Calculated properties

Compound  Space group  System  Method  Remark  Result
In6PAs5  Pm  +3% shear strain between [001] and [100]  MACE-MPA-0 (machine-learned potential)  -  energy relative to the unstrained cell 1.536 meV/atom; shear stress 0.556 GPa
rhombohedral aluminum carbide  -  +1% uniaxial deformation along [0001]  PET-OMAD-S (machine-learned potential)  -  energy relative to the unstrained cell 1.180 meV/atom; uniaxial stress, positive in tension 3.305 GPa
Sn4GeSi3  Pm  uniaxially strained by -3% along [010], zero transverse strain  PET-OMAD-S (machine-learned potential)  -  energy relative to the unstrained cell 6.964 meV/atom; uniaxial stress, positive in tension -2.791 GPa
MoGeSi  I4mm  (001)-plane biaxial strain: +1.5%  DFT (LDA)  -  energy relative to the unstrained cell 8.570 meV/atom; mean in-plane stress, positive in tension 6.546 GPa
GaAl2N3  Cmc2_1  (001)-plane biaxial strain: -2.4%  DFT-PBEsol  -  energy relative to the unstrained cell 18.17 meV/atom; mean in-plane stress, positive in tension -11.69 GPa
beta-quartz silica  -  (0001)-plane biaxial strain: +1.5%  DFT-PBEsol  -  energy relative to the unstrained cell 2.509 meV/atom; mean in-plane stress, positive in tension 2.114 GPa
In2GaAs2Sb  Imm2  +1.5% biaxial strain parallel to (001), zero out-of-plane strain  MACE-MPA-0 (machine-learned potential)  -  energy relative to the unstrained cell 4.204 meV/atom; mean in-plane stress, positive in tension 1.462 GPa
Mg3CdO4  Pm-3m  +2% biaxial strain parallel to (001), zero out-of-plane strain  PET-OMAD-S (machine-learned potential)  -  energy relative to the unstrained cell 8.676 meV/atom; mean in-plane stress, positive in tension 6.171 GPa
Cd3Zn5S8  P3m1  +3% uniaxial strain along [1-100], other dimensions held  Stillinger-Weber (force field)  -  energy relative to the unstrained cell 8.376 meV/atom; uniaxial stress, positive in tension 4.111 GPa
GaAlN2  P3m1  (11-20)-plane biaxial strain: -2.4%  DFT-r2SCAN  -  energy relative to the unstrained cell 16.44 meV/atom; mean in-plane stress, positive in tension -10.07 GPa
GeSi3  Cm  +0.5% uniaxial deformation along [100]  Tersoff (force field)  -  energy relative to the unstrained cell 0.223 meV/atom; uniaxial stress, positive in tension 0.700 GPa
anatase-type zirconium dioxide  I4_1/amd  (110)-plane biaxial strain: -2%  rigid-ion Morse (force field)  -  energy relative to the unstrained cell 7.604 meV/atom; mean in-plane stress, positive in tension -4.310 GPa
rutile SnO2  P42/mnm  +3% biaxial strain in the (001) plane  rigid-ion Morse (force field)  -  energy relative to the unstrained cell 25.72 meV/atom; mean in-plane stress, positive in tension 10.94 GPa
MnCoPtPd  Pmm2  -0.5% uniaxial deformation along [100]  PET-OMat-S (machine-learned potential)  -  energy relative to the unstrained cell 0.217 meV/atom; uniaxial stress, positive in tension -0.986 GPa
γ-silicon nitride  -  (110)-plane biaxial strain: -0.8%  DFT-PBEsol  -  energy relative to the unstrained cell 2.666 meV/atom; mean in-plane stress, positive in tension -6.367 GPa
Ni4GeSi3  R3  +3% biaxial strain parallel to (10-10), zero out-of-plane strain  PET-OMat-S (machine-learned potential)  -  energy relative to the unstrained cell 21.02 meV/atom; mean in-plane stress, positive in tension 8.648 GPa
rhombohedral LAO  -  (0001)-plane biaxial strain: +2%  DFT-PBEsol  -  energy relative to the unstrained cell 10.88 meV/atom; mean in-plane stress, positive in tension 8.149 GPa
NaLiTaNbO6  R3  -0.5% uniaxial deformation along [1-100]  PET-MAD-S 1.6 (machine-learned potential)  -  energy relative to the unstrained cell 0.102 meV/atom; uniaxial stress, positive in tension -0.759 GPa
zinc-blende gallium arsenide  F-43m  -1% uniaxial deformation along [111]  MACE-MPA-0 (machine-learned potential)  -  energy relative to the unstrained cell 0.830 meV/atom; uniaxial stress, positive in tension -1.126 GPa
t-selenium  -  +0.8% uniaxial deformation along [11-20]  optB88-vdW  -  energy relative to the unstrained cell 0.096 meV/atom; uniaxial stress, positive in tension 0.123 GPa
hcp zirconium  -  -1% uniaxial deformation along [11-20]  PET-OMat-S (machine-learned potential)  -  energy relative to the unstrained cell 0.587 meV/atom; uniaxial stress, positive in tension -0.720 GPa
ScZnAlO4  R3m  (0001)-plane biaxial strain: -2%  MACE-MPA-0 (machine-learned potential)  -  energy relative to the unstrained cell 8.634 meV/atom; mean in-plane stress, positive in tension -6.397 GPa
chalcopyrite copper indium diselenide  I-42d  (001)-plane biaxial strain: +1.5%  DFT-r2SCAN  -  energy relative to the unstrained cell 2.083 meV/atom; mean in-plane stress, positive in tension 0.903 GPa
CdMgZn2Se4  P-42m  (110)-plane biaxial strain: +1.6%  PET-OMat-S (machine-learned potential)  -  energy relative to the unstrained cell 3.851 meV/atom; mean in-plane stress, positive in tension 1.461 GPa
NaLiTaVO6  R3  (11-20)-plane biaxial strain: -2.4%  PET-OMAD-S+D3(BJ) (machine-learned potential)  -  energy relative to the unstrained cell 8.857 meV/atom; mean in-plane stress, positive in tension -5.895 GPa
Li2BiNbO6  Amm2  -1.5% uniaxial strain along [010]  DFT-PBE  -  energy relative to the unstrained cell 0.792 meV/atom; uniaxial stress, positive in tension -0.990 GPa
Hf4Zr4C3N5  Cm  +5.4% [100]/[010] shear strain  PET-MAD-S 1.6 (machine-learned potential)  -  energy relative to the unstrained cell 21.03 meV/atom; shear stress 10.22 GPa
Ga6PAs2Sb3  Pm  -0.75% uniaxial strain along [001]  DFT-PBE  -  energy relative to the unstrained cell 0.496 meV/atom; uniaxial stress, positive in tension -0.710 GPa
4H-silicon carbide  -  (0001)-plane biaxial strain: -1.5%  GFN1-xTB (tight binding)  -  energy relative to the unstrained cell 8.038 meV/atom; mean in-plane stress, positive in tension -7.758 GPa
TaNb4N5  Amm2  (001)-plane biaxial strain: +1.6%  PET-MAD-S 1.6 (machine-learned potential)  -  energy relative to the unstrained cell 10.78 meV/atom; mean in-plane stress, positive in tension 9.891 GPa
MgInAlO4  R3m  +1.6% biaxial strain in the (0001) plane  MACE-MPA-0 (machine-learned potential)  -  energy relative to the unstrained cell 4.764 meV/atom; mean in-plane stress, positive in tension 4.020 GPa
spinel FeCr2S4  Fd-3m  -0.5% biaxial strain in the (001) plane  PET-OMat-S (machine-learned potential)  not the ground state  energy relative to the unstrained cell 0.299 meV/atom; mean in-plane stress, positive in tension -0.590 GPa